NbLaF7 (space group P2_1/c); r²SCAN+rVV10; formation energy per atom: -3.84 eV/atom
NiMnS2 (space group R3m); r²SCAN+rVV10; formation energy per atom: -0.69 eV/atom
InSbO3 (space group Pna2_1); r²SCAN+rVV10; formation energy per atom: -1.63 eV/atom
Mn4Sm2Ba2O11 (space group Ibam); r2SCAN meta-GGA; formation energy per atom: -2.82 eV/atom
BiPtO4 (space group C2); r²SCAN+rVV10; formation energy per atom: -0.93 eV/atom
Ga3AgY4 (space group Imma); r2SCAN meta-GGA; formation energy per atom: -0.64 eV/atom
YRhTiO5 (space group Cmc21); r2SCAN meta-GGA; formation energy per atom: -2.64 eV/atom
Zn2TeSe (space group Pna21); r²SCAN+rVV10; formation energy per atom: -0.66 eV/atom
TcCCl7 (space group P-1); r²SCAN+rVV10; formation energy per atom: -0.70 eV/atom
Ni5N (space group I4/m); r2SCAN meta-GGA; formation energy per atom: 0.07 eV/atom
Bi2ZnZrO6 (space group P21); r²SCAN+rVV10; formation energy per atom: -2.04 eV/atom
KClF6 (space group R-3); r2SCAN meta-GGA; formation energy per atom: -1.27 eV/atom
orthorhombic perovskite GaYO3, no spin; r2SCAN meta-GGA; formation energy per atom: -3.00 eV/atom
Sn2Sb2O5 (space group C222_1); r²SCAN+rVV10; formation energy per atom: -1.53 eV/atom
ReCr2C (space group R-3m), no spin; r2SCAN meta-GGA; formation energy per atom: 0.08 eV/atom
calcium dicarbide-II (space group C2/c); r²SCAN+rVV10; formation energy per atom: -0.14 eV/atom; vs lab value: CaC2 (C11, I4/mmm): formation enthalpy = -59.8 kJ/mol (298 K)
FeNdTe3 (space group Cmcm); r²SCAN+rVV10; formation energy per atom: -0.85 eV/atom
Cu4BiO4 (space group I4/mmm); r²SCAN+rVV10; formation energy per atom: -0.75 eV/atom
IrScS3 (space group C2/m); r²SCAN+rVV10; formation energy per atom: -1.29 eV/atom
Mn4O5(OH)3 (space group P1); r²SCAN+U; formation energy per atom: -1.69 eV/atom
SrPtAs2O5 (space group C2/c); r2SCAN meta-GGA; formation energy per atom: -1.76 eV/atom
Nb4Cu3 (space group P6/mmm); r2SCAN meta-GGA; formation energy per atom: 0.01 eV/atom
TcSrO3 (space group C2/m); r2SCAN meta-GGA; formation energy per atom: -2.29 eV/atom
InMn6Mo3Si2 (space group Immm), no spin; r2SCAN meta-GGA; formation energy per atom: 0.10 eV/atom
MoCrGaTe4 (space group R3m); r2SCAN meta-GGA; formation energy per atom: -0.32 eV/atom
Zn2Ag2SiO5 (space group P6_3); r2SCAN meta-GGA; formation energy per atom: -1.56 eV/atom
HfRhAg2O5 (space group P-1); r2SCAN meta-GGA; formation energy per atom: -1.57 eV/atom
Ti2O5B (space group Cmcm); r2SCAN meta-GGA; formation energy per atom: -2.96 eV/atom
TaHfCuTe5 (space group C2/m); r²SCAN+rVV10; formation energy per atom: -0.54 eV/atom
VCu2O3 (space group P2_1); r²SCAN+U; formation energy per atom: -1.48 eV/atom
Mo2Be2BN5 (space group R3m); r2SCAN meta-GGA; formation energy per atom: -0.92 eV/atom
La2SiO4 (space group P-1); r2SCAN meta-GGA; formation energy per atom: -3.30 eV/atom